Computed values

Au5In [R32] was studied in HSE06, where its cell volume per atom equals 18 Å3/atom.
PbGe2Si3N8 [R-3m] was studied in ωB97X, where its theoretical smallest valence-to-conduction band gap at the same k-point equals 7.078 eV.
Y4PdZn [P4/mmm] was studied in PBEsol, where its lowest q = 0 optical phonon frequency ν_opt (minus sign if imaginary) equals 62.91 cm⁻¹.
Within GLLB-SC, CaSc2ZrO6 [R3] is found to have a theoretical bandgap energy of 7.7 eV.